Compound; Symmetry; System; Theory; Remark; γ_surf [J/m²]
AuCu2Zn; I4/mmm; (100) surface, 3.8 Å film; rMS-RPBEl; doubtful: it includes the strain energy of another functional's geometry; 1.28